First-principles data

At the DFT-PBEsol level, MoVN2 (P4/mmm, no. 123) (remark: doubtful) shows a spin polarization around the Fermi energy of 8.42 % and a largest local magnetic moment (spin contribution) of 0.271 μ_B. At the vdW-DF-cx level, Cu2CrO4 (C2/c) (remark: doubtful: the cells may be in different spin or electronic states, so their differences needn't come from the stated change) shows a spin polarization around the Fermi energy of 33.59 % and a largest local magnetic moment (spin contribution) of 1.685 μ_B. According to DFT-PBE, a two-dimensional crystal of MoZrTaSe6 (remark: doubtful) has a spin polarization around the Fermi energy of -6.75 %. According to DFT-PBEsol, Mn7PtPd6 (P4/mmm, no. 123) has a spin polarization around the Fermi energy of -28.88 % and a largest local magnetic moment (spin contribution) of 3.863 μ_B.